First-principles data

TiTaMoCo<sub>9</sub> (space group P4mm) by GGA-PBEsol → calculated bandgap 0.00 eV